First-principles data

r2SCAN predicts that an O atom (bonded to 3 In; 3.72 Å from the defect) at interstitial H (charge -1; as H on metal; nearest metals Zn at 1.6 Å, Zn at 2.4 Å, In at 2.7 Å, In at 3.3 Å and In at 3.4 Å) in amorphous In-Zn oxide (In:Zn = 2:1) (remark: not checked against measurements; a learned potential made the glass; usually not the lowest form at this charge; without the cell's charged background, about 0.2 eV higher per unit of positive charge; with the core hole its sign may differ) has an initial-state O 1s core-level binding energy shift relative to the O average in the defect-free film of -0.21 eV and an initial-state O 1s core-level binding energy shift relative to the same atom in the defect-free structure of -0.17 eV.
ωB97M-V/SMD//B3LYP-D4 gives the intermediate formed when ClO⁻ oxidizes the Ge-Si bond of the SiGe model cluster Ge(SiH3)3-SiH3 in water (3 further explicit waters, etchant at 1 mol/L, multistep oxidation; at this point: with the bond whole) a Wiberg bond order (WBO) of the germanium–silicon bond to the leaving group of 0.93, a charge of the central Ge in Knizia's intrinsic atomic orbital scheme of -0.31 e and an IAO charge q(Si) of the leaving atom of 0.56 e.
r2SCAN predicts that an unsupported (111) film with a thickness of 0.76 nm, made of CoSi [P213] (top surface Co-terminated (cut 0.71 Å above the next Si layer), bottom surface different, 12 atomic layers, ordered N coverage of 3 nm⁻² on top only, 300 K, I ∥ [10-1], atomic-sphere projected) (remark: magnetic here, unlike the bulk, perhaps spuriously; functionals differ widely on its moments) has a fraction of the ballistic conductance carried by layer 12 from the top (Si) of 2.3 %.
binary-encounter-Bethe (BEB) theory on Hartree-Fock orbitals with an ωB97M-V threshold predicts that gaseous ZnMe(NEt2) (name: (diethylamido)(methyl)zinc) (remark: this method missed its lab check) has a peak value of the total electron ionisation cross-section Q_ion of 18.9 Å².
r²SCAN on r²SCAN+rVV10 geometries predicts that one triplet O2 molecule in amorphous phase of ZrSiO4 (remark: not checked against measurements; a learned potential made the glass; the search can miss sites where the gas takes an electron or reacts) has an E_sol (most stable site, vs. free gas, < 0 if bound, median of 5 cells) of 0.32 eV.
r²SCAN+rVV10//rev-vdW-DF2 predicts that the reaction IrF6* + Zn* → IrF5* + ZnF* on Ir(111) precovered with 15.5 Zn per nm² (1.03 nm² cell) (remark: the same calculation in rev-vdW-DF2 missed its lab check on clean surfaces' barriers; the path may rise further; a lower minimum lies just before the saddle; only an estimate, as no saddle converged; further bonds break past the saddle; the top lies below the separated reactants or products) has a barrier height from the separately adsorbed reactants of -0.13 eV.
r2SCAN predicts that arsenic replacing sulfur at the intrinsic stacking fault on the (111) plane in ZnS [F-43m] (in the q = -1 charge state) (remark: not checked against measurements) has a dopant segregation energy at the site closest to the fault plane, taken from the side of the polar fault with the lower dopant energy, negative values meaning segregation is favored of 0.023 eV and a dopant segregation energy at the most favorable site near the fault, taken from the side of the polar fault with the lower dopant energy, negative values meaning segregation is favored of 0.004 eV.
harmonic transition-state theory on RPBE//rev-vdW-DF2 gives the reaction MoHCp(CO)3* → MoH(cyclo[CCHCHCHCH])(CO)3* + H* on Mo(110) precovered with 11.4 H per nm² (periodic surface cell of 1.75 square nanometres) (remark: it may split as it lands; the barrier may be far too high, as the path may not begin at the reactant's lowest pose; may be too fast, as any rise to the separated fragments isn't counted) a log₁₀ of the forward rate constant k_f (s⁻¹) at 200 °C of -5.2, a log₁₀ of the forward rate constant k_f (s⁻¹) at 300 °C of -2.0 and a log₁₀ of the forward rate constant k_f (s⁻¹) at 400 °C of 0.2.
r²SCAN-D4//ωB97X-D3(BJ) predicts that the gas-phase dissociative ionization e⁻ + Mg(EtCp)(OH) → Mg(EtCp) + OH⁺ + 2 e⁻ (remark: not checked against measurements) has a 0 K thermochemical threshold energy of 17.49 eV.
TASK predicts that In on Si's site near the interface of pseudomorphic Si0.75Ge0.25 on Si(001) (2.1 Å into the Si0.75Ge0.25 from interface 1, site bonded to 4 Si) (remark: one site in one model; shallow levels aren't counted) has a stable charge state across the Si0.75Ge0.25 band gap of -1 e.
r2SCAN gives the Cl–P complex (Cl_Te–P_Te) in sphalerite-type CdTe (charge 0, Cs symmetry, local vibrational mode: the 4th highest of 4, mostly of atoms other than the defect's P and Cl) (remark: may lie within the host's longitudinal optical band) a harmonic wavenumber of 161 cm⁻¹.
ωB97M-V//ωB97X-D3(BJ) predicts that the gas-phase dissociation ScCl2(NHtBu) → ScCl(NHtBu) + Cl (remark: not checked against measurements) has a 0 K bond dissociation energy of 5.34 eV.
r²SCAN on HSE06 geometries gives the C–Zn complex (C_O–Zn_Al) in alpha-Al2O3 [R-3c] (charge +2, spin 1/2, about C1 symmetry, nucleus: O with 4 Al at 1.83 to 1.98 Å, 2.53 Å from the atom with the most spin) an oxygen-17 quadrupole coupling constant (QCC) of 2.68 MHz and a Voronoi spin population of the atom of 0.038 electrons.
PBE0-D3(BJ)/SMD//B3LYP-D4 gives Ti-O bond breaking by H2O2(aq), without O-O scission, in TiO2 modeled as a Ti(OH)3-OTi(OH)3 cluster (explicit solvation by 3 further H2O, 1 mol dm⁻³ etchant, mechanism in which the metal first coordinates the new ligand) (remark: this method missed its lab check; the change with temperature is unreliable; the metal has fewer neighbors than in many solids, so may react far more easily than its film; the metal may hold too few waters; ωB97M-V's barriers on metals are below measured ones; forms with a further bridge, which can be much lower, were left out) a log10 of the Eyring rate constant per bond (s⁻¹) at 80 °C and 1 M etchant of 5.6.
r²SCAN+rVV10 gives a surface O atom (bonded to Ta, and to Zr of the adsorbate; accepting an H bond from O; 1.2 Å below the adsorbate-free surface's top heavy atom) beside the adsorbed product of the step O-H* + Zr(NMe2)4 → O-Zr(NMe2)3* + HNMe2 on a-Ta2O5 with OH coverage of 4.7 nm⁻² (adsorption density 0.79 nm⁻²) (remark: one small patch, and a learned potential made the glass; the surface is metastable, as it has a lower form; the product may have lower forms) an internuclear distance of the oxygen-tantalum bond of 1.93 angstrom, a surface–adsorbate O–Zr bond length of 1.99 angstrom and an accepted H-bond length (H···acceptor, O donor) of 2.10 angstrom.
DD-PBE0 on HSE06 geometries gives the Ca–Sc complex (Ca_Al–Sc_Al) in 2H-AlN (charge 0, spin 1/2, about C1 symmetry, nucleus: Al with 4 N at 1.85 to 1.93 Å, 1.93 Å from the atom with the most spin) (remark: the isotropic part lacks core polarization) a ²⁷Al Fermi contact coupling A_iso of -20.7 MHz and an axial part b of the aluminum-27 hyperfine interaction (A∥ = A_iso + 2b) of 0.93 MHz.
r²SCAN+rVV10 gives the reaction Te-O + H2O → Te-OH + H-O of one molecule with one Te-O bond in amorphous TeO2 (at one 2.13 Å bond picked as typical, with the attacked Te bonded to 4 O, and the leaving O to 2 Te at an angle of 132° to the bond, before the molecule comes) (remark: a learned potential made the glass) a net Bader charge of the tellurium atom under attack of 2.35 e and a net Bader charge on the departing O of -1.17 e.
rev-vdW-DF2 on r²SCAN+rVV10 geometries predicts that the reaction Si-O + HCl → Si-Cl + H-O of one molecule with one Si-O bond in densified amorphous SiO2 (at one 1.62 Å bond picked as typical, with the attacked Si bonded to 4 O, and the leaving O to 2 Si at an angle of 137° to the bond) (remark: the same calculation in r2SCAN+rVV10 missed its lab check on reaction energies; the glass is a bond-switching model) has an energy of reaction from the separated gas molecule and glass, negative when energetically favored of 1.95 eV.
r²SCAN+rVV10 predicts that an O atom (bonded to C, and to Zn of the surface; accepting an H bond from O) of intact adsorbed hexafluoroacetylacetone (enol) on fluorinated wurtzite ZnO(10-10), with 11.9 F per nm² (coverage 0.75 per nm²) (remark: the surface is metastable, as it has a lower form; at best metastable, as a reacted form is lower; a bond of the surface opens) has an internuclear distance of the oxygen-carbon bond of 1.26 angstrom, a d(O–Zn_surf) of 2.04 angstrom, an accepted H-bond length (H···acceptor, O donor) of 1.68 angstrom and a z − z(top heavy atom of the adsorbate-free surface) of 1.4 angstrom.
RPBE predicts that grain boundary diffusion of Ag along the Σ7 (321)[-111] symmetric tilt boundary in fcc Rh (remark: the same calculation in r2SCAN missed its lab check) has a ΔE for moving the solute from its most stable bulk Rh site to the segregation site (negative = downhill) of -0.29 eV.
LAK on r²SCAN geometries predicts that a Ga atom (bonded to 3 O; to 4 O without the defect; 2.36 Å from the defect) at an O vacancy holding one H (charge +1; as H on metal; the missing O was bonded to 1 In and 2 Ga; nearest metals Ga at 1.9 Å, In at 2.1 Å, Ga at 2.4 Å, Zn at 2.8 Å and In at 3.6 Å) in amorphous indium gallium zinc oxide with an atomic ratio of In:Ga:Zn = 1:2:1 (remark: such values missed their lab check; a learned potential made the glass) has a gallium-71 quadrupolar coupling C_Q of 64.1 MHz.
harmonic transition-state theory on rev-vdW-DF2 predicts that the reaction Ru(tmm)(CO)3* + O* → Ru(tmm)(CO)2* + CO2* on Ru(10-15) precovered with 8.9 O per nm² (1.69 nm² cell, tmm: trimethylenemethane) (remark: this method missed its lab check on clean surfaces' barriers; the layer rearranges into a higher form than its reference, and a lower one may exist; an adsorbed state may be short-lived; the layer rearranges into a lower form than its reference; the layer has a lower arrangement that the search missed; the barrier may be far too high, as the path may not begin at the reactant's lowest pose; the search may have missed a lower arrangement of the layer; the barrier may be too low, as DFT didn't follow the whole path; DFT didn't follow the whole path; may be too fast, as any rise to the separated fragments isn't counted) has a log10 of the forward reaction rate per site in s⁻¹ at unit coverages and 200 °C of -4.2, a log10 of the forward reaction rate per site in s⁻¹ at unit coverages and 300 °C of -1.2 and a log10 of the forward reaction rate per site in s⁻¹ at unit coverages and 400 °C of 0.9.
RPBE//rev-vdW-DF2 predicts that C2H6 adsorbed on Al/Cu-terminated η2-CuAl(001) (axes b < c < a) (remark: the same calculation in rev-vdW-DF2 missed its lab check) has an adsorption energy (negative values indicate binding) of 0.11 eV and a reaction energy of formation from gaseous CH4 and gaseous H2 of 0.93 eV.
RPBE on r²SCAN geometries predicts that vacancy-assisted Mg migration in Ti2CN [I41/amd] (ordered alloy, substitutional on the Ti site, paired with a Ti vacancy) (remark: the same calculation in r2SCAN missed its lab check) has an activation energy for diffusion with a frozen-in vacancy concentration of 4.13 eV.